Simulation summary

According to mBEEF, Cu3Ni2 (space group P-3m1) (remark: doubtful: it includes the strain energy of another functional's geometry) has a formation energy of 0.29 eV atom⁻¹.
According to HSE06+D3, GaBN2 (space group #187) (external pressure of 2 GPa) has a calculated Eg of 2.45 eV.